DFT results

According to vdW-DF-cx, the Pb_As defect in LaPtAs (P6_3/mmc) (1 in every 12 substituted) (remark: doubtful: it includes the strain energy of another functional's geometry) has a substitutional energy of 2.00 eV.
At the r2SCAN meta-GGA level, the Si_N defect (next to 1 Al and 3 Ga) in ordered In0.125Ga0.625Al0.25N (P-4m2) (1 in every 16 substituted) shows a substitutional energy of 5.65 eV.
At the r2SCAN meta-GGA level, the Pt_Pd defect in Ca6Pd2Ge (P31m) (1 in every 6 substituted) shows a substitutional energy of -0.79 eV.
At the mBEEF level, Mn substituting for Ir (site 1 of 2) in Ti6Ir7Al16 (Fm-3m) (1 in 7) (remark: doubtful: it includes the strain energy of another functional's geometry) shows a substitutional energy of 2.85 eV.